First-principles data

amorphous SiO2 film surface with an areal OH density of 4.1/nm², 1-hexene adsorbed, supercell area of 1.45 nm² / transition-state theory on HSE06-D3(BJ)//r2SCAN+rVV10 (remark: not checked against measurements; one patch of a glass that a learned potential made; the slab has a lower form) / Arrhenius activation energy E_a,des for desorption of the intact molecule, T = 250 °C 0.71 eV / lg(k_des/s⁻¹), molecular desorption, T = 150 °C 8.9 / lg(k_des/s⁻¹), molecular desorption, T = 250 °C 10.5 / lg(k_des/s⁻¹), molecular desorption, T = 350 °C 11.6 / lg(k_des/s⁻¹), molecular desorption, T = 450 °C 12.4